{"compound": "Y₈BiAs₃Te₄", "space_group": "R3̄m", "method": "r²SCAN+rVV10", "ΔEf [eV/atom]": -1.66}